{"formula": "ScPb2SbO6", "sg": "P4/mmm, No. 123", "case": "P4/mmm order with 67% unlike pairs", "xc": "SevenNet-l3i5 (machine-learned potential)", "cell volume per atom [Å³/atom]": 14}
{"formula": "ordered WS1.25Se0.75", "sg": "P3m1, No. 156", "case": "-1% biaxial strain in the (0001) plane", "xc": "PBE+D3(BJ)", "cell volume per atom [Å³/atom]": 18}